{"formula": "isolated Cs atom on substrate-free 1T-HfSe₂ single layer with a cross-layer Se vacancy pair on nearest-neighbour top and bottom sites", "case": "at the relaxed adatom position", "xc": "r2SCAN+rVV10", "remark": "the spin state depends on the k-mesh", "local magnetic moment on the Cs atom from Hirshfeld partitioning [Bohr magnetons]": 0.06, "M_tot [Bohr magnetons]": 3}